formula  symmetry  functional  calculated bandgap energy [eV]
monoclinic CuAl7  C2/m  DFT-PBEsol  0.00